First-principles data

## orthorhombic MoVP$_{2}$ [Imm2]
DFT-r2SCAN results
magnitude of e²qQ/h at the Mo site: 1.09 MHz
highest pure quadrupole resonance frequency of molybdenum: 0.296 MHz

## V2W5Mo [Pbam]
DFT-r2SCAN results
magnitude of e²qQ/h at the Mo site: 1.22 MHz
highest pure quadrupole resonance frequency of molybdenum: 0.345 MHz